formula  case  theory  remark  result
TaF5 on H-terminated Si0.5Ge0.5(100)-(2×1), with one H per dimer atom  coverage 0.82 × 10¹⁴ cm⁻², molecular state  r2SCAN+rVV10  one random arrangement of the alloy  net QTAIM charge of the adsorbate -0.16 e; adsorption-induced change in vacuum level, ΔE_vac 0.43 eV
bare Ru(0001)  reaction Ru(C6H6)(chd) → C12H13Ru* + H* (by C-H scission; Ru(C6H6)(chd) = (benzene)(1,3-cyclohexadiene)ruthenium) at a full inhibitor layer of aniline (bound by aniline → C6H6N* + ½ H2; 1.9 per nm²), 1.57 nm² cell, gas at 10 Pa  transition-state theory on rev-vdW-DF2//r2SCAN+rVV10  not checked against measurements; a spectator ligand has slipped on or left its metal; an unconfirmed saddle; the top may be a constrained point on the way into the layer; with estimated vibrations  Arrhenius parameter E_a for the rate constant from the adsorbed state at 250 °C 0.77 eV; decadic logarithm of the rate coefficient in s⁻¹ for reaction out of the adsorbed state at 250 °C 5.4; decadic logarithm of the reverse reaction rate constant, k in s⁻¹, at 250 °C 11.9; log10 of the reactive uptake coefficient at 250 °C -5.3
subsurface oxygen occupying an interstitial position in Cu(111)  weakest-bound of 3 O_ads per cell (5.9 nm⁻²) taken to its lowest-energy site with depth between 2.15 and 4.3 Å, the rest remaining O_ads  BEEF-vdW on rescaled rev-vdW-DF2 geometries  the same calculation in rev-vdW-DF2 missed its lab check on pure metals; metastable, as a structure with another adatom moved lies lower  energy relative to adsorbed O 1.44 eV
pseudomorphic Ni on Pd(100)  -  PBEsol  the same calculation in r2SCAN+rVV10 missed its lab check on wetting  wetting energy per atom for monolayer 1 (relative to unstrained bulk metal, negative if wetting is favorable) 0.38 eV; energy cost per atom of growing monolayer 2 from strain-free bulk metal 0.06 eV; energy cost per atom of growing monolayer 3 from strain-free bulk metal 0.14 eV; change in surface free energy from the first ML at 0 K, with the metal chemical potential set to the bulk metal 0.81 J m⁻²; binding energy per atom of the first monolayer relative to free atoms (positive = bound) 5.08 eV; first-monolayer subsurface energy relative to the surface overlayer, per atom (negative if burial is favoured) -0.41 eV